Calculated properties

* low-density a-InGaZnO4 (ρ = 5.53 g/cm³), Zn atom (bonded to 4 O; 3.43 Å from the defect) at an O vacancy (charge 0; the missing O was bonded to 1 In, 1 Ga and 1 Zn; nearest metals Zn at 1.4 Å, Ga at 1.7 Å, In at 1.9 Å, Zn at 2.8 Å and Zn at 3.4 Å): r2SCAN (remark: not checked against measurements; a learned potential made the glass; with the core hole its sign may differ) Zn 1s binding energy shift in the initial-state approximation, relative to the Zn mean in the pristine film 0.02 eV, Zn 1s binding energy shift in the initial-state approximation, relative to the same atom without the defect 0.04 eV